Computed values

Compound & Space group & Theory & Formation energy [eV per atom] \\
\hline
Zn4SSeTe2 & Cm & DFT (PBEsol) & -0.5 \\
cubic YHg & #221 & DFT (PBEsol) & -0.6 \\